Computed values

the (010) Mg3O4Zn surface (C2/m) (film thickness 6.0 Å) was studied in PBEsol, where its VBM depth below vacuum equals 4.83 eV.
the (100) GaIn3Te4 surface (I-42m) (film thickness 12.4 Å) was studied in PBEsol, where its surface energy γ equals 0.21 J m⁻².
the (110) NaCl-type SeSr surface (film thickness 11.0 Å) was studied in PBEsol, where its mean distance to the closest neighbouring atom equals 3.032 Å, its geometric slab thickness excluding atomic radii equals 8.775 Å and its smallest interatomic separation equals 2.982 Å.
Ag3AsCa3P2 (P-62c) was studied in LDA (remark: doubtful: it includes the strain energy of another functional's geometry), where its enthalpy of formation equals -0.85 eV atom⁻¹.
Within PBEsol, AlGa2O6Sc (R3) is found to have a mean atomic volume of 9.8 Å^3/atom.
A sheet of MgZnCl4 (C2/m) (2 layers) was studied in PBEsol+D3, where its electron affinity equals 3.54 eV.
Within PET-OMat-S (machine-learned potential), the (010) surface of GaAlP2 (Pmc21) (13.4 Å film) is found to have a surface energy γ of 0.63 J m⁻².
Within PBE, the (111) Ir3Mo surface (Pm-3m) (film thickness 6.7 Å) is found to have an electron work function of 5.44 eV.
Within PBEsol, Br substituting for S in LaCuOS (P4/nmm) (1 in 8) is found to have a cell length a of 3.995 Å, a unit-cell edge length c of 8.486 Å, an average bond length at the dopant site (4 nearest neighbors) of 3.093 Å and a relative change in volume per atom of 4.287 %.
Within PBE, a neutral C vacancy in Hf2ZrCN2 (Imm2) (30-atom cell) is found to have a D(E) averaged from about 0.4 eV below to about 0.4 eV above E_F of 0.278 states/eV per atom.
An atomically thin sheet of monoclinic InSe (3-layer) was studied in HSE06@PBE, where its VBM depth below vacuum equals 5.84 eV.
MgSn3O4 (Pmm2) was studied in r²SCAN+rVV10 (remark: doubtful: it includes the strain energy of another functional's geometry), where its enthalpy of formation equals -1.74 eV atom⁻¹.